First-principles data

Compound, Symmetry, Theory, Remark, ΔE_mix vs. R3m SnGe4SSe4 and R3m SnGe4STe4 [meV/atom]
ordered Sn0.2Ge0.8S0.2Te0.4Se0.4, "Pm, #6", r2SCAN meta-GGA, doubtful: it includes the strain energy of another functional's geometry, 8.242